Simulation summary

crystal & case & functional & remark & result \\
\hline
monoclinic (P21/c) Hf0.5Zr0.5O2 with Ti on 6.25% of the cation sites & clamped to the polar phase's (001) plane at +3% biaxial strain, in its own lowest orientation, one quasi-random Hf15Zr15Ti2O64 cell & r²SCAN+rVV10 & - & effective coordination number of Ti 5.3; mean bond length of Ti 1.991 Å; effective coordination number of Hf 6.7; mean bond length of Hf 2.130 Å; effective coordination number of Zr 6.6; mean bond length of Zr 2.140 Å \\
HfO2:Ti (37.5 cat%) in the monoclinic P21/c phase & stress-free, one quasi-random Hf20Ti12O64 cell & r²SCAN+rVV10 & - & effective coordination number of Ti 6.0; mean bond length of Ti 2.004 Å; effective coordination number of Hf 6.7; mean bond length of Hf 2.111 Å; effective coordination number of O 3.3; mean bond length of O 2.071 Å \\
polar orthorhombic (Pca21) HfO2 with Ti on 18.8% of the cation sites & stress-free, one quasi-random Hf26Ti6O64 cell & r²SCAN+rVV10 & - & effective coordination number of Ti 5.9; mean bond length of Ti 2.011 Å; effective coordination number of Hf 6.7; mean bond length of Hf 2.123 Å; effective coordination number of O 3.3; mean bond length of O 2.098 Å \\
perovskite-type SrTiO3 in which zirconium replaces 4 of the titanium atoms in 8 formula units & one quasi-random cell, stress-free, space group Cc & r²SCAN+rVV10 & not checked against measurements & effective coordination number of Ti 5.5; largest displacement of Ti from its ideal site 0.14 Å; mean bond length of Zr 2.076 Å; shortest bond of Zr 2.039 Å; effective coordination number of Zr 6; largest displacement of Zr from its ideal site 0.04 Å \\
rutile TiO2 with 2 Ti replaced by Al and 1 oxygen vacancy in a supercell of 8 formula units & lowest arrangement found, (101) film at -2% biaxial strain, space group P1 & r²SCAN+rVV10 & not checked against measurements & effective coordination number of Ti 5.4; largest displacement of Ti from its ideal site 0.42 Å; largest displacement of O from its ideal site 0.28 Å \\
rutile TiO2 with 2 Al for Ti and 1 O vacancy in 16 formula units & lowest arrangement found, (110) film clamped to the lattice of RuO2, space group Cm & r²SCAN+rVV10 & not checked against measurements; the rutile cell can't hold a distortion that may lower it; for one orientation of the dopants & effective coordination number of Ti 5.2; largest displacement of Ti from its ideal site 0.46 Å; largest displacement of O from its ideal site 0.21 Å \\
Hf0.5Zr0.5O2, tetragonal, S.G. P42/nmc, 12.5% of cation sites occupied by Ti & clamped to the polar phase's (111) plane at 0% biaxial strain, in its own lowest orientation, one quasi-random Hf14Zr14Ti4O64 cell & r²SCAN+rVV10 & the tetragonal cell is distorted, and is tetragonal only on average & effective coordination number of Ti 4.8; mean bond length of Ti 1.918 Å; effective coordination number of Hf 6.2; mean bond length of Hf 2.113 Å; effective coordination number of Zr 6.5; mean bond length of Zr 2.141 Å \\
Ruddlesden-Popper Sr2TiO4 & (001) film at -2% biaxial strain, space group I4/mmm & r²SCAN+rVV10 & not checked against measurements & effective coordination number of Ti 5.9; largest displacement of Ti from its ideal site 0.00 Å; largest displacement of O from its ideal site 0.04 Å \\
ZrO2, tetragonal, S.G. P42/nmc, 6.25% of cation sites occupied by Ti & clamped to the polar phase's (111) plane at +3% biaxial strain, in its own lowest orientation, one quasi-random Zr30Ti2O64 cell & r²SCAN+rVV10 & the tetragonal cell is distorted, and is tetragonal only on average & effective coordination number of Ti 5.0; mean bond length of Ti 1.937 Å; effective coordination number of Zr 6.2; mean bond length of Zr 2.137 Å; effective coordination number of O 3.1; mean bond length of O 2.121 Å \\
polar orthorhombic (Pca21) HfO2 with Ti on 12.5% of the cation sites & (111) film at +2% biaxial strain, one quasi-random Hf28Ti4O64 cell & r²SCAN+rVV10 & - & effective coordination number of Ti 5.5; mean bond length of Ti 1.983 Å; effective coordination number of Hf 6.5; mean bond length of Hf 2.127 Å; effective coordination number of O 3.2; mean bond length of O 2.106 Å \\
polar orthorhombic (Pca21) HfO2 with Ti on 6.25% of the cation sites & (001) film at +2% biaxial strain, one quasi-random Hf30Ti2O64 cell & r²SCAN+rVV10 & - & effective coordination number of Ti 5.4; mean bond length of Ti 1.986 Å; effective coordination number of Hf 6.6; mean bond length of Hf 2.137 Å; effective coordination number of O 3.3; mean bond length of O 2.126 Å \\
perovskite SrTiO3 supercell of 8 formula units with 1 Ti replaced by Sr and 1 O removed & lowest arrangement found, stress-free, space group P1 & r²SCAN+rVV10 & not checked against measurements & effective coordination number of Ti 5.1; largest displacement of Ti from its ideal site 0.27 Å; largest displacement of O from its ideal site 0.48 Å \\
Al/F co-doped CaTiO3 perovskite (1 Al replacing Ti and 1 F replacing O per 8 f.u.) & lowest arrangement found, stress-free, space group P1 & r²SCAN+rVV10 & not checked against measurements & effective coordination number of Ti 5.9; largest displacement of Ti from its ideal site 0.19 Å; mean bond length of Al 1.905 Å; shortest bond of Al 1.869 Å; effective coordination number of Al 6; largest displacement of Al from its ideal site 0.06 Å \\
antipolar orthorhombic (Pbca) Hf0.5Zr0.5O2 with Ti on 6.25% of the cation sites & stress-free, one quasi-random Hf15Zr15Ti2O64 cell & r²SCAN+rVV10 & - & effective coordination number of Ti 6.4; mean bond length of Ti 2.043 Å; effective coordination number of Hf 6.9; mean bond length of Hf 2.133 Å; effective coordination number of Zr 6.8; mean bond length of Zr 2.145 Å \\
In/F co-doped SrTiO3 perovskite (1 In replacing Ti and 1 F replacing O per 8 f.u.) & lowest arrangement found, stress-free, space group P1 & r²SCAN+rVV10 & not checked against measurements & effective coordination number of Ti 5.7; largest displacement of Ti from its ideal site 0.15 Å; mean bond length of In 2.090 Å; shortest bond of In 2.066 Å; effective coordination number of In 6; largest displacement of In from its ideal site 0.08 Å \\
rutile TiO2 with 1 Al for Ti and 1 F for O in 8 formula units & lowest arrangement found, (110) film clamped to the lattice of MoO2, space group P1 & r²SCAN+rVV10 & not checked against measurements & effective coordination number of Ti 5.3; largest displacement of Ti from its ideal site 0.27 Å; largest displacement of O from its ideal site 0.11 Å; largest displacement of F from its ideal site 0.09 Å \\
perovskite CaTiO3 supercell of 8 formula units with 2 Ti replaced by Ga and 1 O removed & lowest arrangement found, stress-free, space group Pm & r²SCAN+rVV10 & not checked against measurements & effective coordination number of Ti 6; largest displacement of Ti from its ideal site 0.05 Å; mean bond length of Ga 1.913 Å; shortest bond of Ga 1.825 Å; effective coordination number of Ga 4.9; largest displacement of Ga from its ideal site 0.16 Å \\
perovskite-type SrTiO3 co-doped on the Ti sublattice with 1 Sc and 1 Ta per 4 formula units & lowest arrangement found, stress-free, space group P1 & r²SCAN+rVV10 & not checked against measurements; its symmetry isn't settled & effective coordination number of Ti 5.8; largest displacement of Ti from its ideal site 0.09 Å; mean bond length of Sc 2.076 Å; shortest bond of Sc 2.070 Å; effective coordination number of Sc 6; largest displacement of Sc from its ideal site 0.02 Å \\
Hf0.5Zr0.5O2:Ti (37.5 cat%) in the monoclinic P21/c phase & stress-free, one quasi-random Ti12Hf10Zr10O64 cell & r²SCAN+rVV10 & - & effective coordination number of Ti 5.9; mean bond length of Ti 1.999 Å; effective coordination number of Hf 6.7; mean bond length of Hf 2.112 Å; effective coordination number of Zr 6.7; mean bond length of Zr 2.123 Å \\
polar orthorhombic (Pca21) Hf0.5Zr0.5O2 with Ti on 25% of the cation sites & stress-free, one quasi-random Hf12Zr12Ti8O64 cell & r²SCAN+rVV10 & - & effective coordination number of Ti 5.9; mean bond length of Ti 2.008 Å; effective coordination number of Hf 6.7; mean bond length of Hf 2.120 Å; effective coordination number of Zr 6.6; mean bond length of Zr 2.132 Å \\
SrTiO3/SrHfO3 superlattice (perovskite structure, (111) orientation) & 2 and 2 cation planes in turn, stress-free, space group Pc & r²SCAN+rVV10 & not checked against measurements & effective coordination number of Ti 6; largest displacement of Ti from its ideal site 0.03 Å; mean bond length of Hf 2.060 Å; shortest bond of Hf 2.043 Å; effective coordination number of Hf 6; largest displacement of Hf from its ideal site 0.03 Å \\
SrTiO3/SrZrO3 superlattice (perovskite structure, (111) orientation) & 1 and 3 cation planes in turn, stress-free, space group P21/c & r²SCAN+rVV10 & not checked against measurements & effective coordination number of Ti 6; largest displacement of Ti from its ideal site 0.00 Å; mean bond length of Zr 2.088 Å; shortest bond of Zr 2.070 Å; effective coordination number of Zr 6; largest displacement of Zr from its ideal site 0.03 Å \\
rutile TiO2 with 2 Ti replaced by Bi and 1 oxygen vacancy in a supercell of 16 formula units & lowest arrangement found, stress-free, space group Cm & r²SCAN+rVV10 & not checked against measurements; the rutile cell can't hold a distortion that may lower it & effective coordination number of Ti 5.7; largest displacement of Ti from its ideal site 0.36 Å; largest displacement of O from its ideal site 0.30 Å \\
rutile TiO2 with 1 Be for Ti and 2 Ta for Ti in 8 formula units & lowest arrangement found, stress-free, space group Cm & r²SCAN+rVV10 & not checked against measurements; the rutile cell is partly reconstructed & effective coordination number of Ti 5.6; largest displacement of Ti from its ideal site 0.16 Å; mean bond length of Be 1.635 Å; shortest bond of Be 1.584 Å; effective coordination number of Be 3.8; largest displacement of Be from its ideal site 1.57 Å \\